Within DFT (r2SCAN), orthorhombic WFe₅Ir₆ in Immm is found to have an intraband plasma frequency of 2.63 eV, a √⟨v_F²⟩ of 2.43 ×10⁵ m/s, a ρ0 × λ of 19.0 ×10⁻¹⁶ Ω m², a smallest principal plasma frequency of 2.18 eV, a ħω_p (max) of 2.90 eV and a figure of merit ρλ along the optimal transport axis of 15.8 ×10⁻¹⁶ Ω m².

Within DFT (r2SCAN), trigonal Ra₃Sc₂UO₉ in P3̄m1 is found to have an energy separation between the two highest valence bands of 0.01 eV.

Within r2SCAN+rVV10, monoclinic C₁₁H₁₁ClFeSi in Cc is found to have a calculated band-gap energy of 3.20 eV.

orthorhombic Ti₅Ru₆Ga in Immm was studied in DFT (r2SCAN), where its V/N equals 14.2 A^3/atom.

Mg3N2 in P63/mmc was studied in r2SCAN with spin–orbit coupling, where its magnitude of the valence-band spin splitting equals 0.00 meV, its valence-band spin-splitting coefficient α equals 0.00 eV Å, its CB spin splitting equals 0.00 meV and its spin-splitting coefficient αCB equals 0.00 eV Å.

monoclinic CsRbSiOSeS in C2/m was studied in r2SCAN+rVV10, where its effective mass mn* for electrons 9° away from the a axis equals 0.30 m_e, its me* at 9° from the ab-plane normal equals 0.40 m_e and its electron effective mass along the b axis equals 0.53 m_e.

Within r2SCAN+rVV10, Cs2ThBrCl5 in I4mm is found to have a formation energy relative to the convex hull of 29 meV per atom, a cohesive energy of the solid of 4.23 eV/atom, a crystallographic density Dx of 4.08 g/cm3 and an energy of formation including the spin-orbit interaction of -2.463 eV/atom.

Within r2SCAN+rVV10, triclinic C₁₅H₁₃FN₂S in P1̄ is found to have a number of 2p electrons per carbon atom in filled states of 2.8, an occupied C 2p band center relative to the valence band maximum of -5.35 eV, a number of 1s electrons per hydrogen atom in filled states of 0.7, an occupied H 1s band center relative to the valence band maximum of -5.97 eV, a number of 2p electrons per nitrogen atom in filled states of 3.3 and an occupied N 2p band center relative to the valence band maximum of -5.00 eV.

Sr4CoTiO8 in Cmmm was studied in hybrid DFT (HSE06), where its calculated band-gap energy equals 2.69 eV.

monoclinic La₄Co₂Cd₃ in P2/m was studied in DFT (r2SCAN), where its V/N equals 26.2 A^3/atom.

hexagonal ZnMn₃N₂ in P6₃/mmc was studied in DFT (r2SCAN), where its largest spin magnetic moment in an atom-centered sphere equals 3.16 μB and its relative energy of the lowest-lying non-altermagnetic spin structure (lowest altermagnet taken as zero) equals -165 meV per magnetic atom.

Within DFT (r2SCAN), orthorhombic LiB₁₅ in Imma is found to have an average net Bader charge per Li atom of 0.91 e and an average net Bader charge per B atom of -0.06 e.